Calculated properties

Crystal & Symmetry & Case & Theory & Remark & Result \\
\hline
monoclinic Pb$_{3}$Si$_{5}$C$_{4}$Ge$_{4}$ & No. 6 & - & PBEsol & - & density of states within about 0.4 eV of the Fermi level 0.316 states/eV per atom \\
orthorhombic ReMo$_{3}$Se$_{8}$ & No. 44 & - & rev-vdW-DF2 & - & density of states within about 0.4 eV of the Fermi level 0.234 states/eV per atom \\
rhombohedral Fe$_{3}$Au$_{3}$O$_{8}$ & No. 155 & - & PBE & - & density of states within about 0.4 eV of the Fermi level 0.588 states/eV per atom; spin polarisation near the Fermi level -57.06 %; largest spin moment on one atom 2.466 μB \\
hexagonal Zr$_{3}$Al$_{3}$C$_{5}$ & No. 194 & -2.4% (11-20) biaxial strain & PBEsol & - & density of states within about 0.4 eV of the Fermi level 0.096 states/eV per atom; energy relative to the unstrained cell 20.06 meV/atom; mean in-plane stress, positive in tension -11.41 GPa \\
rhombohedral TiMo$_{2}$Ni$_{9}$ & No. 160 & ε_[0001] = +1%, uniaxial & SCAN & - & density of states within about 0.4 eV of the Fermi level 0.770 states/eV per atom \\
MgCuZn4O6 & P3m1 & +1.5% biaxial strain in the (0001) plane & PBE & doubtful: the average over energy may be far from the value at the Fermi level itself, and can even change the other way & density of states within about 0.4 eV of the Fermi level 0.247 states/eV per atom \\
cubic spinel nickel rhodite & - & - & LDA+U & not the ground state & density of states within about 0.4 eV of the Fermi level 0.609 states/eV per atom; largest spin moment on one atom 1.500 μB \\
monoclinic Sc$_{2}$YN$_{3}$ & No. 12 & using the Sc$_{2}$InN$_{3}$ cell parameters & LDA & - & density of states within about 0.4 eV of the Fermi level 0.046 states/eV per atom \\
trigonal In$_{7}$AlN$_{3}$Sb$_{5}$ & No. 156 & - & PBEsol & - & density of states within about 0.4 eV of the Fermi level 0.237 states/eV per atom \\
rhombohedral HfZr$_{2}$TiSe$_{8}$ & No. 160 & at p = 4 GPa & optB86b-vdW & doubtful: the average over energy may be far from the value at the Fermi level itself, and can even change the other way & density of states within about 0.4 eV of the Fermi level 0.406 states/eV per atom \\
hexagonal VSeS & No. 187 & using the MoSeS cell parameters & PBE & - & density of states within about 0.4 eV of the Fermi level 0.431 states/eV per atom; spin polarisation near the Fermi level -12.59 %; largest spin moment on one atom 1.099 μB \\
Na2LiOs2O6 & R-3 & - & LDA & - & density of states within about 0.4 eV of the Fermi level 0.471 states/eV per atom; spin polarisation near the Fermi level 4.86 %; largest spin moment on one atom 0.160 μB \\
Zn2Cd3Sn3O8 & P4mm & at 1 GPa & vdW-DF-cx & - & density of states within about 0.4 eV of the Fermi level 0.200 states/eV per atom \\
orthorhombic Ca$_{2}$TaO$_{4}$ & No. 64 & - & PBEsol & - & density of states within about 0.4 eV of the Fermi level 0.358 states/eV per atom \\
Ta$_{3}$AlC$_{2}$ MAX phase & - & +2% biaxial (0001) strain at constant perpendicular cell length & RPBE & - & density of states within about 0.4 eV of the Fermi level 0.260 states/eV per atom \\
TaMo3S5Se3 & Pm & -0.75% uniaxial strain along [001] & PBE+D3(BJ) & - & density of states within about 0.4 eV of the Fermi level 0.232 states/eV per atom; energy relative to the unstrained cell 0.345 meV/atom; uniaxial stress, positive in tension -0.529 GPa \\